TiMo₂Si₂C₅ in No. 156 by r²SCAN => density of states within about 0.2 eV of the Fermi energy 0.348 states/eV per atom
Zr₂MoRh in No. 123 by r²SCAN => electron-phonon resistivity at 300 K 29 μΩ-cm